DFT results

According to LDA, K4Br2IClF4 in Amm2 has a volume of 22.0 Å³ per atom.
At the SCAN level, hexagonal Mg₇Ga in P-6m2, hexagonal shows a volume of 21.3 Å³ per atom.
At the HSE06 level, orthorhombic Ta₂NbIr in Ama2, orthorhombic shows a theoretical band gap of 0.00 eV.
At the r2SCAN level, hexagonal CrCo₂ in P6₃/mmc, hexagonal shows a formation energy of 0.39 eV per atom.
According to rVV10, SnZr3SeTe7 in Pm (remark: without LO-TO splitting) has a highest zone-center phonon frequency of 217 cm⁻¹.
According to HSEsol, L1₂-ordered Pt₃Ag (+1.6% strain applied along the [001] axis) has a lowest optical phonon at the zone centre (negative if imaginary) of 126.1 cm⁻¹.
According to PBEsol, tetragonal SrCuPb in I4₁md, tetragonal has a density of states within about 0.2 eV of the Fermi level of 0.509 states/eV per atom.
According to PET-MAD-S 1.6 (machine-learned potential), rhombohedral Ni₃AgAu₂In₆ in R-3, rhombohedral ((0001) biaxial strain, ε = +1.5%) has an energy relative to the unstrained cell of 3.640 meV/atom and a mean in-plane stress, positive in tension of 1.913 GPa.
At the r2SCAN level, cubic Cr₃Ge in Pm-3n, cubic ((001) biaxial strain, ε = -3%) shows a lowest optical phonon at the zone centre (negative if imaginary) of 157.1 cm⁻¹.
At the PBEsol level, orthorhombic Ti₃As₄ in Pnma, orthorhombic shows a lowest optical phonon at the zone centre (negative if imaginary) of 48.41 cm⁻¹.
At the HSE06 level, orthorhombic PbGe₅Si₂ in Pmm2, orthorhombic (remark: doubtful) shows a theoretical smallest direct gap of 0.402 eV.
According to HSE06, hexagonal Hf₆PtAl₂ in P-62m, hexagonal (at 8 GPa) has a theoretical band gap of 0.00 eV.